Relaxed structures from a DFT study of N on O's site near the interface of amorphous SiO2 on amorphous InGaZnO4

They can include metastable forms and reference structures, such as a clean host or a free molecule. Learned potentials proposed many of the starting structures, and made any amorphous part.

A periodic cell (Ga20In20NO149Si35Zn20, net moment 1 μB), relaxed in r2SCAN:
245
Lattice="11 0 0 0 11 0 0 0 26.3236" pbc="T T T"
O 4.805 10.322 0.018
Si 9.35 10.091 0.117
O 7.66 9.995 0.18
O 9.823 0.558 0.437
O 6.783 1.911 0.437
O 1.56 7.513 0.504
Zn 8.892 2.151 0.606
O 4.684 3.746 0.586
Zn 0.485 5.809 0.603
Ga 6.314 0.176 0.737
O 2.189 2.547 0.739
O 2.163 10.485 0.804
In 5.413 5.819 0.924
O 9.581 6.032 1.018
O 6.67 7.481 1.135
O 10.016 9.04 1.184
In 8.649 7.57 1.931
Ga 0.911 8.719 1.922
Zn 3.011 3.911 1.998
In 1.911 1.029 2.196
O 9.072 3.245 2.176
O 1.084 4.759 2.21
O 6.056 10.808 2.493
O 4.303 5.426 2.674
Zn 4.615 9.402 2.689
O 2.694 8.475 2.83
Ga 10.712 3.63 2.865
O 10.951 7.488 3.102
O 0.733 10.27 3.133
O 6.021 2.872 3.176
O 3.515 10.951 3.337
O 0.478 2.039 3.35
Zn 7.872 2.486 3.448
O 3.164 2.561 3.455
Zn 3.666 7.015 3.733
O 8.166 8.566 3.695
Ga 5.561 4.54 3.785
O 7.024 5.659 3.895
Zn 0.795 5.925 3.927
Zn 7.403 10.308 3.86
In 5.032 1.243 4.011
Ga 2.245 9.864 4.149
O 8.56 0.843 4.23
O 5.133 8.248 4.231
O 10.373 4.533 4.504
In 10.64 0.62 4.662
In 9.964 8.197 4.814
O 2.425 6.162 4.946
Zn 6.835 7.43 4.854
Ga 2.54 2.23 5.168
In 8.412 4.936 5.339
O 6.169 10.932 5.282
O 1.748 0.578 5.41
O 4.78 4.615 5.458
O 7.274 3.167 5.624
O 2.667 9.036 5.701
O 10.579 9.858 5.796
O 4.243 1.919 5.943
O 8.608 6.949 5.869
Zn 5.024 9.368 5.932
O 0.219 7 6.104
O 10.088 1.849 6.332
O 1.84 3.581 6.263
Zn 10.846 3.644 6.33
Ga 3.146 4.971 6.268
In 7.896 1.218 6.36
Ga 1.933 7.536 6.487
Ga 5.623 3.494 6.729
O 6.193 7.964 6.867
O 9.414 4.753 7.283
In 1.978 10.495 7.257
O 3.189 6.449 7.4
Ga 9.989 6.608 7.477
O 8.112 10.484 7.521
O 6.119 1.832 7.642
O 4.237 10.155 7.571
Ga 4.49 0.976 7.677
Zn 9.991 9.832 7.657
O 6.472 4.884 7.776
O 3.956 3.934 7.905
Ga 7.494 8.768 7.906
Zn 5.277 6.603 7.978
O 1.591 8.598 8.157
O 2.736 1.268 8.278
Zn 10.351 1.653 8.35
O 9.21 8.096 8.294
O 8.47 2.208 8.488
Ga 2.393 3.058 8.496
O 0.305 10.976 8.483
Ga 7.933 4.019 8.602
O 0.394 6.114 8.724
O 0.551 3.227 8.779
Ga 6.834 1.433 9.414
In 2.257 6.973 9.383
O 4.377 7.604 9.467
Ga 10.769 4.673 9.645
O 6.828 9.009 9.627
O 5.033 0.696 9.708
In 4.765 9.601 9.718
Zn 4.897 4.204 9.81
O 8.932 4.942 9.876
O 6.614 3.223 10.041
Zn 0.897 9.646 9.977
O 3.171 3.081 10.283
O 3.375 5.619 10.606
O 6.186 5.867 10.697
O 2.828 10.092 10.708
O 10.261 10.296 10.848
O 7.589 0.639 10.922
In 3.102 1.115 10.862
In 8.328 9.57 10.928
O 1.354 8.001 11.089
Ga 7.946 5.847 11.177
O 0.466 4.96 11.343
Ga 4.719 6.779 11.254
O 9.698 2.49 11.399
Zn 2.317 4.279 11.544
O 8.935 7.316 11.669
Ga 10.517 0.879 11.776
O 1.228 1.556 11.868
In 7.679 2.566 11.868
O 4.76 8.526 12.002
In 0.134 6.9 12.362
Zn 10.364 3.887 12.588
O 7.854 4.601 12.567
In 2.679 8.917 12.669
O 5.733 2.681 12.839
O 7.555 9.454 12.896
O 3.583 1.176 12.969
O 4.489 5.817 13.093
O 9.919 0.054 13.407
O 2.124 6.867 13.446
O 2.455 4.154 13.489
Ga 5.754 9.134 13.515
In 6.072 4.582 13.631
Zn 8.521 7.87 13.579
O 5.887 0.123 13.69
Si 5.005 1.471 13.675
O 10.241 5.533 13.698
O 10.399 8.397 13.701
O 1.377 10.177 13.69
Zn 7.903 0.166 13.784
In 1.784 1.982 13.871
Si 3.06 5.627 13.936
O 8.17 2.062 14.06
O 10.782 2.704 14.08
Si 10.854 9.895 14.115
O 6.638 7.628 14.377
O 4.085 9.102 14.47
Si 9.44 2.536 14.979
O 4.676 2.108 15.125
Si 9.784 5.443 15.24
O 6.385 5.198 15.501
O 3.43 5.629 15.521
O 8.66 6.619 15.493
O 9.107 4.015 15.571
Si 7.008 6.657 15.645
O 10.472 10.04 15.701
O 1.796 1.767 15.853
Si 4.028 9.516 16.048
O 9.687 1.524 16.212
O 0.07 5.684 16.17
O 5.405 10.339 16.294
O 2.683 10.316 16.403
O 7.946 10.614 16.379
Si 9.533 10.971 16.619
Si 4.843 2.223 16.744
Si 2.345 0.804 16.988
Si 3.618 5.073 17.041
O 6.327 1.638 17.075
O 4.505 3.74 17.082
O 6.609 7.316 17.055
O 4.14 8.284 17.067
Si 6.563 0.035 17.162
O 3.777 1.33 17.563
O 2.122 4.842 17.63
Si 0.641 5.503 17.657
Si 5.23 7.436 17.905
O 4.46 6.029 18.052
O 1.328 0.738 18.238
O 9.898 10.748 18.167
O 0.727 7.001 18.279
O 10.629 4.591 18.533
O 6.559 10.539 18.698
Si 10.932 0.656 19.033
O 10.187 2.075 19.226
O 5.73 8.107 19.3
N 5.829 3.236 19.486
O 2.723 8.146 19.641
Si 1.302 7.373 19.732
Si 10.412 3.569 19.767
Si 5.926 9.631 19.878
O 4.416 10.048 20.311
O 3.219 3.873 20.362
O 1.54 5.993 20.52
O 0.289 8.346 20.537
O 0.201 10.991 20.467
O 0.73 3.514 20.69
Si 4.784 3.938 20.727
O 9.171 4.066 20.701
O 5.138 5.504 20.915
Si 3.405 8.93 20.893
Si 1.909 4.524 21.051
O 6.791 9.771 21.225
Si 0.648 9.72 21.341
O 2.233 9.71 21.679
O 4.114 7.82 21.855
O 5.035 3.086 22.078
Si 5.035 6.526 22.159
Si 8.888 3.964 22.291
O 6.547 6.989 22.416
O 7.61 3.027 22.569
O 2.101 4.698 22.639
O 10.899 9.789 22.747
O 6.126 0.839 22.821
O 8.96 8.045 22.846
Si 6.817 10.372 22.756
Si 6.174 2.432 23.023
O 10.23 3.442 23.016
O 8.592 5.42 22.993
O 8.4 10.616 23.066
Si 7.915 6.889 23.229
O 4.451 5.669 23.43
Si 9.486 9.479 23.42
O 6.16 9.378 23.823
Si 2.984 5.11 23.915
O 5.826 2.848 24.548
Si 10.621 3.456 24.594
O 2.354 6.402 24.682
O 0.8 2.379 24.823
O 3.014 3.76 24.823
O 7.63 6.927 24.832
O 9.724 9.433 25.005
O 3.056 0.975 25.125
O 2.857 9.126 25.067
O 10.946 4.95 25.183
O 9.184 3.175 25.333
Si 2.303 2.413 25.447
In 6.218 8.474 25.638
In 8.741 5.272 25.663
Si 2.761 7.612 25.695
Si 3.199 10.516 25.886
Si 5.992 3.216 26.117
O 4.312 7.299 26.174
O 6.904 4.568 26.309

A periodic cell (Ga20In20NO149Si35Zn20, charge +2, net moment 1 μB), relaxed in r2SCAN:
245
Lattice="11 0 0 0 11 0 0 0 26.3236" pbc="T T T"
O 6.914 4.548 0.022
Si 9.349 10.097 0.131
O 4.777 10.286 0.085
O 7.658 9.972 0.209
O 9.806 0.555 0.521
O 6.766 1.894 0.458
O 1.569 7.488 0.521
Zn 8.876 2.155 0.595
O 4.683 3.742 0.597
Zn 0.467 5.803 0.593
Ga 6.308 0.154 0.745
O 2.189 2.518 0.752
O 2.124 10.429 0.827
In 5.411 5.806 0.903
O 9.557 6.03 1.015
O 6.623 7.498 1.158
O 10.027 9.033 1.186
In 8.615 7.589 1.87
Ga 0.938 8.735 1.885
Zn 3.034 3.884 1.977
In 1.911 1.008 2.199
O 9.09 3.225 2.192
O 1.089 4.737 2.204
O 6.066 10.796 2.516
O 4.324 5.42 2.678
Zn 4.631 9.385 2.685
O 2.75 8.464 2.836
Ga 10.728 3.612 2.872
O 0.013 7.492 3.096
O 6.032 2.851 3.198
O 0.751 10.255 3.152
O 0.506 2.035 3.389
Zn 7.88 2.47 3.436
O 3.521 10.939 3.356
O 3.181 2.553 3.462
Zn 3.696 6.997 3.741
O 8.172 8.553 3.673
Ga 5.565 4.524 3.785
O 7.028 5.637 3.919
Zn 0.835 5.911 3.872
Zn 7.424 10.295 3.86
In 5.041 1.22 4.015
Ga 2.265 9.828 4.148
O 8.572 0.838 4.25
O 5.158 8.239 4.282
O 10.391 4.521 4.517
In 10.657 0.604 4.663
In 9.975 8.173 4.769
O 2.433 6.149 4.943
Zn 6.853 7.412 4.871
Ga 2.551 2.215 5.166
In 8.426 4.925 5.342
O 6.204 10.916 5.301
O 1.748 0.569 5.438
O 4.783 4.597 5.458
O 7.293 3.157 5.633
O 2.64 9.014 5.722
O 8.606 6.947 5.847
O 10.542 9.844 5.773
O 4.254 1.892 5.941
Zn 5.063 9.328 5.975
O 0.189 7.013 6.108
O 1.869 3.557 6.3
Zn 10.868 3.652 6.332
Ga 3.17 4.979 6.289
In 7.886 1.214 6.356
O 10.099 1.842 6.353
Ga 1.906 7.498 6.459
Ga 5.643 3.503 6.73
O 6.238 7.954 6.955
O 9.43 4.759 7.282
In 2.018 10.481 7.258
O 3.039 6.411 7.435
Ga 9.982 6.616 7.486
Zn 10.021 9.815 7.627
O 4.261 10.154 7.57
O 8.156 10.532 7.557
Ga 4.503 0.977 7.67
O 6.13 1.838 7.651
O 6.539 4.884 7.747
O 3.988 3.91 7.897
Ga 7.518 8.837 7.934
O 1.544 8.65 8.206
O 2.739 1.251 8.269
Zn 5.623 6.606 8.312
O 9.218 8.117 8.291
Zn 10.326 1.669 8.355
Ga 2.377 3.046 8.43
O 0.287 0.004 8.486
O 8.474 2.226 8.512
Ga 7.954 4.026 8.614
O 0.366 6.147 8.749
O 0.539 3.235 8.755
Ga 6.827 1.456 9.431
In 2.268 6.96 9.369
O 4.346 7.634 9.461
Ga 10.773 4.681 9.643
O 6.841 9.065 9.649
O 5.033 0.706 9.716
Zn 4.833 4.134 9.792
In 4.763 9.612 9.75
O 8.941 4.948 9.888
Zn 0.885 9.611 9.949
O 6.587 3.253 10.046
O 3.121 3.068 10.238
O 6.247 6.069 10.441
O 3.432 5.587 10.574
O 2.807 10.101 10.698
O 10.284 10.327 10.807
O 7.61 0.672 10.929
In 3.078 1.12 10.858
In 8.337 9.585 10.979
Ga 7.936 5.898 11.146
O 1.353 8.008 11.068
Ga 4.741 6.773 11.249
O 0.492 4.972 11.329
O 9.696 2.522 11.393
Zn 2.336 4.276 11.53
O 8.938 7.356 11.654
Ga 10.52 0.91 11.782
O 1.221 1.597 11.866
In 7.676 2.612 11.89
O 4.766 8.53 11.99
In 0.14 6.907 12.358
O 7.73 4.672 12.522
Zn 10.44 3.882 12.585
In 2.689 8.935 12.681
O 5.722 2.682 12.837
O 3.579 1.168 12.948
O 7.565 9.46 12.928
O 4.525 5.802 13.043
O 9.89 0.039 13.354
O 2.153 6.871 13.392
O 2.472 4.161 13.463
Ga 5.748 9.133 13.527
Zn 8.525 7.864 13.599
O 1.363 10.209 13.649
O 5.882 0.12 13.67
Si 4.995 1.464 13.668
In 6.048 4.536 13.73
O 10.229 5.529 13.666
O 10.413 8.401 13.682
Zn 7.884 0.169 13.87
In 1.799 1.973 13.885
Si 3.087 5.633 13.901
O 8.169 2.084 14.039
O 10.781 2.691 14.064
Si 10.847 9.907 14.093
O 6.61 7.615 14.357
O 4.068 9.106 14.458
Si 9.436 2.554 14.972
O 4.661 2.106 15.112
Si 9.782 5.463 15.223
O 8.656 6.647 15.443
O 9.097 4.037 15.538
O 3.469 5.639 15.477
O 6.399 5.211 15.554
Si 7.002 6.684 15.649
O 10.456 10.069 15.668
O 1.778 1.779 15.858
Si 4.013 9.524 16.046
O 9.673 1.541 16.198
O 0.06 5.705 16.153
O 5.398 10.344 16.262
O 7.933 10.636 16.327
O 2.666 10.329 16.378
Si 9.521 10.987 16.608
Si 4.828 2.222 16.742
Si 2.326 0.807 16.992
O 4.492 3.743 17.046
Si 3.625 5.088 17.014
O 6.613 7.369 17.041
Si 6.55 0.035 17.148
O 6.315 1.637 17.055
O 4.132 8.297 17.066
O 3.764 1.329 17.557
O 2.123 4.869 17.581
Si 0.636 5.512 17.647
Si 5.23 7.453 17.903
O 4.48 6.034 18.019
O 9.874 10.756 18.15
O 1.301 0.739 18.23
O 0.715 7.001 18.282
O 10.634 4.578 18.511
O 6.556 10.526 18.676
Si 10.906 0.659 19.033
O 10.158 2.078 19.222
O 5.729 8.106 19.302
N 5.797 3.224 19.475
O 2.716 8.131 19.645
Si 1.289 7.366 19.739
Si 10.404 3.572 19.76
Si 5.919 9.634 19.874
O 4.405 10.046 20.295
O 3.213 3.879 20.362
O 1.519 5.982 20.526
O 0.278 8.341 20.541
O 0.177 10.984 20.459
O 0.723 3.498 20.678
Si 4.776 3.943 20.728
O 9.176 4.092 20.705
O 5.135 5.51 20.913
Si 3.396 8.931 20.889
Si 1.896 4.513 21.051
O 6.778 9.78 21.227
Si 0.637 9.719 21.337
O 2.223 9.715 21.67
O 4.11 7.827 21.86
O 5.03 3.102 22.088
Si 5.022 6.527 22.159
Si 8.888 3.972 22.293
O 6.533 6.987 22.44
O 7.609 3.038 22.568
O 2.081 4.67 22.644
O 10.89 9.793 22.745
O 6.117 0.85 22.825
Si 6.804 10.382 22.756
O 8.95 8.048 22.884
Si 6.173 2.442 23.02
O 10.229 3.441 23.019
O 8.589 5.417 23.037
O 8.385 10.62 23.075
Si 7.902 6.891 23.247
O 4.431 5.663 23.428
Si 9.481 9.493 23.424
O 6.138 9.402 23.837
Si 2.975 5.079 23.91
O 5.834 2.852 24.556
Si 10.614 3.436 24.594
O 2.338 6.356 24.706
O 0.786 2.355 24.845
O 3.01 3.727 24.827
O 7.608 6.926 24.857
O 9.733 9.476 25.013
O 2.849 9.096 25.079
O 3.038 0.936 25.161
O 10.93 4.927 25.201
O 9.171 3.156 25.329
Si 2.294 2.386 25.451
In 8.735 5.259 25.637
In 6.197 8.465 25.623
Si 2.756 7.577 25.692
Si 3.177 10.476 25.908
Si 5.991 3.204 26.123
O 4.312 7.274 26.165

A periodic cell (Ga20In20NO149Si35Zn20, charge +2, net moment 1 μB), relaxed in r2SCAN:
245
Lattice="11 0 0 0 11 0 0 0 26.3236" pbc="T T T"
Si 9.358 10.083 0.11
O 4.806 10.299 0.052
O 7.666 9.98 0.193
O 6.764 1.893 0.315
O 9.815 0.558 0.415
O 4.681 3.755 0.53
O 1.598 7.49 0.51
Zn 8.899 2.155 0.58
Zn 0.504 5.809 0.638
Ga 6.319 0.174 0.733
O 2.208 2.549 0.741
O 2.153 10.473 0.808
In 5.437 5.798 0.933
O 9.598 6.018 1.055
O 6.704 7.447 1.149
O 10.042 9.041 1.176
In 8.685 7.58 1.94
Ga 0.94 8.727 1.919
Zn 2.997 3.915 2.019
In 1.914 1.028 2.2
O 9.066 3.232 2.161
O 1.085 4.75 2.233
O 6.075 10.828 2.492
O 4.316 5.41 2.669
Zn 4.63 9.416 2.699
O 2.715 8.478 2.83
Ga 10.7 3.624 2.87
O 10.963 7.492 3.1
O 0.747 10.269 3.139
O 6.026 2.866 3.151
O 0.472 2.033 3.342
O 3.526 10.955 3.334
Zn 7.878 2.48 3.453
O 3.166 2.558 3.46
Zn 3.676 7.012 3.732
O 8.181 8.574 3.692
Ga 5.569 4.525 3.792
O 7.027 5.647 3.905
Zn 7.413 10.311 3.866
In 5.04 1.246 4.012
Zn 0.786 5.922 3.952
O 8.569 0.843 4.241
O 5.149 8.244 4.224
Ga 2.258 9.868 4.154
O 10.356 4.525 4.504
In 10.652 0.622 4.671
In 9.978 8.202 4.815
O 2.436 6.159 4.94
Zn 6.847 7.428 4.853
Ga 2.554 2.229 5.179
O 6.168 10.925 5.276
O 1.762 0.576 5.411
In 8.403 4.933 5.361
O 4.78 4.605 5.456
O 7.273 3.156 5.604
O 2.683 9.033 5.7
O 10.594 9.858 5.796
O 4.26 1.922 5.944
O 8.617 6.951 5.852
Zn 5.03 9.361 5.936
O 0.231 6.994 6.093
O 10.098 1.85 6.337
O 1.846 3.586 6.252
Zn 10.855 3.645 6.34
Ga 3.152 4.971 6.27
In 7.909 1.224 6.37
Ga 1.943 7.536 6.488
Ga 5.62 3.483 6.73
O 6.2 7.958 6.87
O 9.423 4.757 7.28
In 1.989 10.492 7.26
O 3.195 6.448 7.399
Ga 10.002 6.607 7.473
O 8.128 10.475 7.496
O 6.128 1.827 7.644
O 4.245 10.152 7.573
Ga 4.499 0.971 7.685
Zn 10.005 9.828 7.661
O 6.488 4.878 7.751
O 3.96 3.933 7.907
Ga 7.5 8.771 7.903
Zn 5.292 6.602 7.999
O 1.59 8.596 8.149
O 2.742 1.269 8.261
O 9.215 8.093 8.278
Zn 10.358 1.652 8.357
O 8.475 2.207 8.485
Ga 2.401 3.052 8.505
O 0.315 10.975 8.482
Ga 7.926 4.014 8.616
O 0.402 6.114 8.715
O 0.559 3.233 8.768
Ga 6.834 1.434 9.423
In 2.259 6.978 9.383
O 4.371 7.612 9.467
Ga 10.77 4.676 9.639
O 6.833 9.027 9.618
O 5.032 0.696 9.709
In 4.766 9.601 9.728
Zn 4.894 4.203 9.819
O 8.933 4.945 9.872
O 6.614 3.227 10.037
Zn 0.898 9.654 9.991
O 3.175 3.072 10.286
O 3.377 5.616 10.596
O 6.182 5.887 10.633
O 2.831 10.094 10.714
O 10.249 10.3 10.834
O 7.585 0.642 10.929
In 3.111 1.113 10.889
In 8.322 9.567 10.945
O 1.357 8.002 11.09
Ga 7.931 5.851 11.168
O 0.472 4.964 11.331
Ga 4.721 6.772 11.256
O 9.693 2.492 11.389
Zn 2.319 4.279 11.54
O 8.916 7.325 11.655
Ga 10.506 0.878 11.773
O 1.224 1.547 11.861
In 7.676 2.57 11.88
O 4.754 8.516 12.009
In 0.134 6.899 12.359
Zn 10.378 3.881 12.574
O 7.816 4.612 12.557
In 2.677 8.911 12.685
O 5.726 2.676 12.847
O 7.542 9.453 12.904
O 3.581 1.177 12.998
O 4.495 5.797 13.085
O 9.906 0.049 13.396
O 2.449 4.144 13.48
O 2.132 6.857 13.452
Ga 5.748 9.13 13.525
Zn 8.511 7.861 13.577
O 5.881 0.124 13.721
Si 5.005 1.475 13.7
In 6.068 4.562 13.67
O 10.217 5.529 13.669
O 10.39 8.39 13.687
O 1.365 10.171 13.69
Zn 7.894 0.165 13.799
In 1.768 1.973 13.868
Si 3.064 5.609 13.929
O 8.163 2.067 14.058
O 10.776 2.701 14.069
Si 10.839 9.888 14.11
O 6.628 7.618 14.381
O 4.081 9.112 14.477
Si 9.438 2.536 14.975
O 4.703 2.141 15.153
Si 9.781 5.443 15.219
O 6.38 5.194 15.532
O 3.452 5.572 15.516
O 8.659 6.617 15.486
O 9.108 4.017 15.565
Si 7.009 6.655 15.651
O 10.434 10.029 15.692
O 1.789 1.762 15.848
O 0.087 5.685 16.125
Si 4.011 9.52 16.056
O 9.685 1.522 16.206
O 5.369 10.371 16.328
O 2.654 10.299 16.412
O 7.912 10.648 16.375
Si 9.509 10.97 16.613
Si 4.811 2.214 16.776
Si 2.311 0.789 16.986
Si 3.615 5.062 17.049
O 6.613 7.318 17.062
O 4.137 8.272 17.057
Si 6.544 0.043 17.193
O 6.286 1.653 17.191
O 4.499 3.723 17.2
O 3.736 1.319 17.574
O 2.114 4.862 17.643
Si 0.627 5.515 17.622
Si 5.228 7.433 17.898
O 4.459 6.022 18.065
O 1.289 0.735 18.233
O 9.866 10.74 18.164
O 0.691 7.009 18.254
O 10.597 4.607 18.486
O 6.575 10.514 18.717
Si 10.889 0.666 19.018
O 10.132 2.088 19.174
O 5.709 8.089 19.307
O 2.685 8.122 19.631
Si 10.379 3.575 19.705
Si 1.227 7.417 19.706
Si 5.912 9.611 19.877
O 4.397 10.043 20.287
N 5.718 2.729 20.405
O 3.16 4.043 20.425
O 0.161 0.065 20.483
O 0.23 8.434 20.465
O 0.711 3.51 20.619
Si 4.703 4.135 20.635
O 1.388 6.061 20.574
O 9.169 4.078 20.683
O 5.287 5.586 20.804
Si 3.369 8.938 20.859
Si 1.763 4.6 21.087
O 6.754 9.723 21.244
Si 0.615 9.77 21.316
O 2.205 9.727 21.642
O 5.259 3.007 21.827
O 4.088 7.819 21.823
Si 5.032 6.556 22.118
Si 8.95 3.974 22.279
O 6.513 6.988 22.494
O 7.731 2.947 22.578
O 1.94 4.689 22.675
O 10.891 9.791 22.737
O 6.128 0.801 22.838
O 8.954 8.03 22.836
Si 6.814 10.31 22.767
O 10.299 3.494 23.006
O 8.558 5.402 22.97
Si 6.337 2.353 23.054
O 8.387 10.59 23.066
O 4.372 5.53 23.215
Si 7.921 6.877 23.248
Si 9.489 9.462 23.416
Si 2.93 5.08 23.884
O 6.147 9.356 23.855
O 5.802 2.928 24.444
Si 10.649 3.466 24.599
O 2.416 6.398 24.666
O 0.803 2.364 24.836
O 3.018 3.723 24.771
O 7.672 6.918 24.853
O 9.72 9.414 25
O 3.072 0.959 25.138
O 2.879 9.111 25.077
O 10.975 4.947 25.214
O 9.193 3.182 25.301
Si 2.309 2.393 25.451
In 8.769 5.269 25.697
Si 2.796 7.598 25.702
In 6.245 8.457 25.671
Si 3.205 10.499 25.902
Si 5.983 3.226 26.062
O 4.352 7.275 26.165
O 6.911 4.559 26.269

A periodic cell (Ga20In20NO149Si35Zn20, charge +2, net moment 1 μB), relaxed in r2SCAN:
245
Lattice="11 0 0 0 11 0 0 0 26.3236" pbc="T T T"
O 6.912 4.558 0.007
Si 9.348 10.106 0.124
O 4.769 10.29 0.1
O 7.656 9.984 0.202
O 9.804 0.564 0.518
O 6.768 1.906 0.455
O 1.57 7.494 0.517
Zn 8.875 2.164 0.602
O 4.685 3.753 0.6
Zn 0.473 5.808 0.591
Ga 6.308 0.167 0.738
O 2.19 2.529 0.75
O 2.11 10.436 0.82
In 5.418 5.816 0.903
O 9.562 6.03 1.014
O 6.64 7.501 1.154
O 10.029 9.042 1.177
In 8.632 7.593 1.879
Ga 0.936 8.746 1.879
Zn 3.036 3.897 1.975
In 1.902 1.02 2.191
O 9.092 3.231 2.198
O 1.094 4.751 2.207
O 6.067 10.82 2.51
O 4.325 5.436 2.677
Zn 4.623 9.409 2.651
O 2.736 8.479 2.825
Ga 10.731 3.627 2.871
O 0.002 7.503 3.09
O 6.039 2.872 3.197
O 0.743 10.268 3.154
O 3.517 10.958 3.333
O 0.511 2.05 3.39
Zn 7.883 2.479 3.448
O 3.188 2.57 3.462
Zn 3.694 7.019 3.727
O 8.184 8.571 3.674
Ga 5.568 4.543 3.784
O 7.031 5.657 3.915
Zn 0.833 5.929 3.88
Zn 7.418 10.308 3.852
In 5.033 1.244 4.002
Ga 2.267 9.848 4.137
O 5.156 8.267 4.24
O 8.571 0.844 4.255
O 10.388 4.54 4.51
In 10.661 0.614 4.663
Zn 6.857 7.438 4.843
In 9.989 8.194 4.775
O 2.439 6.171 4.945
Ga 2.548 2.231 5.162
In 8.426 4.94 5.337
O 6.192 10.939 5.284
O 1.757 0.58 5.433
O 4.789 4.617 5.46
O 7.296 3.171 5.638
O 2.669 9.04 5.707
O 8.626 6.958 5.847
O 10.545 9.861 5.789
O 4.254 1.915 5.946
Zn 5.049 9.367 5.933
O 0.225 7.026 6.104
O 10.109 1.85 6.344
O 1.857 3.58 6.271
Zn 10.864 3.659 6.321
Ga 3.159 4.975 6.268
In 7.899 1.22 6.362
Ga 1.944 7.528 6.465
Ga 5.634 3.498 6.726
O 6.216 7.97 6.883
O 9.427 4.765 7.279
In 2.012 10.496 7.257
O 3.186 6.457 7.399
Ga 9.993 6.624 7.464
O 6.13 1.839 7.644
Zn 9.989 9.836 7.643
O 4.263 10.156 7.565
O 8.111 10.511 7.556
Ga 4.507 0.976 7.674
O 6.481 4.888 7.774
O 3.968 3.94 7.904
Ga 7.499 8.789 7.929
Zn 5.307 6.606 8.003
O 1.587 8.628 8.174
O 2.752 1.264 8.29
Zn 10.356 1.672 8.348
O 9.217 8.11 8.286
O 8.487 2.221 8.481
Ga 2.406 3.06 8.487
O 0.301 10.989 8.481
Ga 7.934 4.026 8.608
O 0.4 6.129 8.71
O 0.563 3.235 8.774
Ga 6.856 1.431 9.403
In 2.264 6.979 9.371
O 4.378 7.606 9.461
Ga 10.767 4.689 9.624
O 5.059 0.683 9.715
O 6.844 9.013 9.652
In 4.777 9.593 9.748
Zn 4.912 4.196 9.816
O 8.933 4.956 9.869
O 6.632 3.213 10.04
Zn 0.893 9.631 9.957
O 3.183 3.083 10.274
O 3.355 5.626 10.595
O 6.171 5.864 10.647
O 2.817 10.096 10.689
O 10.271 10.304 10.811
O 7.624 0.632 10.905
In 3.102 1.118 10.859
In 8.345 9.53 10.978
O 1.337 8.013 11.069
Ga 7.925 5.842 11.173
O 0.448 4.955 11.331
Ga 4.711 6.763 11.264
O 9.686 2.481 11.388
Zn 2.309 4.277 11.53
O 8.908 7.322 11.663
Ga 10.524 0.875 11.789
O 1.223 1.578 11.848
In 7.663 2.55 11.898
O 4.754 8.525 11.985
In 0.139 6.899 12.365
Zn 10.351 3.891 12.575
O 7.831 4.597 12.557
In 2.68 8.927 12.68
O 5.713 2.675 12.82
O 7.556 9.448 12.929
O 3.57 1.166 12.954
O 4.489 5.795 13.067
O 9.886 0.029 13.37
O 2.131 6.869 13.406
O 2.438 4.159 13.468
Ga 5.74 9.124 13.521
Zn 8.511 7.847 13.606
O 1.352 10.189 13.647
O 5.876 0.118 13.66
Si 4.99 1.464 13.667
In 6.059 4.553 13.664
O 10.241 5.524 13.681
O 10.394 8.39 13.68
Zn 7.88 0.136 13.905
In 1.786 1.998 13.866
Si 3.058 5.625 13.921
O 10.752 2.686 14.034
O 8.151 2.054 14.052
Si 10.839 9.891 14.099
O 6.597 7.599 14.352
O 4.064 9.1 14.455
Si 9.424 2.538 14.968
O 4.664 2.113 15.108
Si 9.775 5.449 15.232
O 8.639 6.626 15.443
O 9.095 4.02 15.543
O 6.382 5.185 15.515
O 3.428 5.633 15.498
Si 6.983 6.655 15.639
O 10.451 10.043 15.677
O 1.77 1.778 15.837
Si 4.008 9.521 16.041
O 9.687 1.526 16.19
O 0.047 5.7 16.167
O 5.395 10.34 16.256
O 7.929 10.637 16.319
O 2.661 10.327 16.367
Si 9.521 10.976 16.608
Si 4.823 2.225 16.737
Si 2.318 0.807 16.974
Si 3.602 5.079 17.029
O 6.593 7.332 17.036
Si 6.545 0.034 17.144
O 6.309 1.636 17.055
O 4.482 3.742 17.057
O 4.127 8.296 17.063
O 3.754 1.328 17.542
O 2.103 4.848 17.603
Si 0.622 5.507 17.66
Si 5.216 7.443 17.902
O 4.449 6.033 18.031
O 1.289 0.739 18.209
O 9.864 10.753 18.154
O 0.711 6.999 18.286
O 10.612 4.585 18.524
O 6.555 10.523 18.67
Si 10.903 0.66 19.027
O 10.155 2.078 19.222
O 5.726 8.104 19.294
N 5.791 3.223 19.472
O 2.711 8.131 19.644
Si 1.285 7.368 19.742
Si 10.394 3.57 19.767
Si 5.915 9.63 19.868
O 4.402 10.045 20.287
O 3.208 3.885 20.364
O 1.513 5.986 20.533
O 0.275 8.346 20.542
O 0.186 10.989 20.451
O 0.717 3.501 20.682
Si 4.773 3.945 20.725
O 9.165 4.083 20.712
O 5.139 5.51 20.91
Si 3.394 8.931 20.886
Si 1.89 4.516 21.053
O 6.77 9.778 21.223
Si 0.638 9.724 21.334
O 2.224 9.715 21.671
O 4.112 7.829 21.855
O 5.026 3.104 22.085
Si 5.025 6.529 22.155
Si 8.882 3.97 22.3
O 6.536 6.99 22.436
O 7.604 3.038 22.582
O 2.078 4.672 22.647
O 10.888 9.805 22.741
O 6.109 0.85 22.822
Si 6.798 10.383 22.751
O 8.953 8.052 22.877
Si 6.164 2.441 23.021
O 10.226 3.44 23.023
O 8.588 5.419 23.04
O 8.38 10.623 23.066
Si 7.905 6.896 23.243
O 4.433 5.665 23.424
Si 9.479 9.499 23.417
O 6.134 9.405 23.837
Si 2.977 5.083 23.909
O 5.819 2.849 24.556
Si 10.617 3.441 24.596
O 2.345 6.361 24.705
O 0.789 2.359 24.844
O 3.015 3.732 24.827
O 7.614 6.935 24.853
O 9.728 9.486 25.006
O 2.852 9.101 25.079
O 3.042 0.942 25.163
O 10.936 4.933 25.198
O 9.176 3.165 25.336
Si 2.297 2.392 25.45
In 8.739 5.268 25.634
In 6.206 8.469 25.624
Si 2.761 7.582 25.692
Si 3.172 10.481 25.909
Si 5.989 3.213 26.119
O 4.316 7.284 26.169
